Computed values

Within r2SCAN meta-GGA, BaF2 [P63/mmc] is found to have a formation energy of -4.09 eV/atom. Measurements on BaF2 (Fm-3m) find a formation enthalpy of -1207.1 kJ/mol (298 K).
Within r2SCAN meta-GGA, Zr4CoAg [P4/mmm, No. 123] (remark: metallic, and in good metals electrons carry most of the heat) is found to have a bulk over shear modulus of 2.11, a longitudinal sound speed of 4.96 km/s, a transverse sound speed of 2.67 km/s, a mean sound speed of 2.98 km/s, a Debye temperature of 327 K and a minimum lattice thermal conductivity of 0.78 W/(m K).
Rh2SnAs [Pmn21, No. 31] was studied in r2SCAN meta-GGA, where its colour CIELAB (L*) equals 76, its colour CIELAB (a*) equals 1, its colour CIELAB (b*) equals 1 and its colour CIELAB (C*) equals 2.
Within r2SCAN meta-GGA, BaWN3 [C2/m, No. 12] is found to have a bulk modulus of 114 GPa.